{"compound": "BiSb7O19", "space_group": "Pc", "method": "hybrid DFT (HSE06)", "calculated energy gap [eV]": 1.6}
{"compound": "Ru2Ta", "space_group": "Pnma", "method": "DFT (r2SCAN)", "calculated energy gap [eV]": 0.0}
{"compound": "Cd2CuTlSb2Se4S2", "space_group": "I-42m", "method": "hybrid DFT (HSE06)", "calculated energy gap [eV]": 1.8}
{"compound": "Zn(OH)2·H2O", "space_group": "P31c", "method": "hybrid DFT (HSE06)", "calculated energy gap [eV]": 5.4}
{"compound": "Sn2HfPb4TeO13", "space_group": "P21", "method": "DFT (r2SCAN)", "calculated energy gap [eV]": 2.0}
{"compound": "Ga2AgSi2AsP4", "space_group": "C2", "method": "DFT (r2SCAN)", "calculated energy gap [eV]": 1.3}
{"compound": "BaSrF4", "space_group": "P4/mmm", "method": "hybrid DFT (HSE06)", "calculated energy gap [eV]": 8.5}
{"compound": "KHI2", "space_group": "Immm", "method": "r²SCANh", "calculated energy gap [eV]": 4.4}
{"compound": "La3Y5Pd4", "space_group": "P4/mmm", "method": "DFT (r2SCAN)", "calculated energy gap [eV]": 0.0}
{"compound": "CuAuSiSe3", "space_group": "Cc", "method": "hybrid DFT (HSE06)", "calculated energy gap [eV]": 2.3}
{"compound": "In2AuLa3", "space_group": "P-3m1", "method": "DFT (r2SCAN)", "calculated energy gap [eV]": 0.0}
{"compound": "ReNaO4", "space_group": "Cmcm", "method": "r²SCANh", "calculated energy gap [eV]": 5.8}